Au₄Y₂Mg₃ [P3̄m1], (112̄0) slab, 9.5 Å thick layer by HSE06 hybrid DFT (remark: doubtful) → density of states within about 0.2 eV of the Fermi level 0.466 states/eV per atom
NdScGe [I4/mmm] by PBEsol+SOC → density of states within about 0.2 eV of the Fermi level 2.396 states/eV per atom, largest spin moment on one atom 3.176 μB, largest orbital moment on one atom, in size 2.203 μB
Hf₃N [P6₃22] by HSE06 hybrid DFT → density of states within about 0.2 eV of the Fermi level 0.180 states/eV per atom
Al₂Zn₂Ca, film, in (100) orientation,, thickness ~8 Å, Ga replacing the outermost Al atoms by SOGGA (remark: doubtful) → density of states within about 0.2 eV of the Fermi level 0.432 states/eV per atom
CoMoGe [Pnma], (001) slab, 13.9 Å thick layer by SCAN+rVV10 → density of states within about 0.2 eV of the Fermi level 0.816 states/eV per atom
Ca2Mg2Cu [R-3m], (11-20) surface, 10.4 Å film by DFT (PBEsol) → density of states within about 0.2 eV of the Fermi level 0.803 states/eV per atom
Ag₃Pt [R3̄m], (112̄0) slab, 8.4 Å thick layer by HSE06 hybrid DFT (remark: doubtful) → density of states within about 0.2 eV of the Fermi level 0.290 states/eV per atom
Ru₂YCP [Cmcm], (100) slab, 3.7 Å thick layer by HSE06 hybrid DFT → density of states within about 0.2 eV of the Fermi level 0.325 states/eV per atom
VNbTa₃ [C2/m] by DFT (PBEsol) → density of states within about 0.2 eV of the Fermi level 1.422 states/eV per atom
Cu₄AgPt₂ [R3m], (112̄0) slab, 5.4 Å thick layer by DFT (PBEsol) → density of states within about 0.2 eV of the Fermi level 0.375 states/eV per atom
AgMgBa [I4/mmm], (100) slab, 7.1 Å thick layer by DFT (PBEsol) → density of states within about 0.2 eV of the Fermi level 0.698 states/eV per atom
NiPt₅ [Cmmm] by r2SCAN meta-GGA → density of states within about 0.2 eV of the Fermi level 1.285 states/eV per atom, spin polarisation near the Fermi level -31.88 %, largest spin moment on one atom 1.101 μB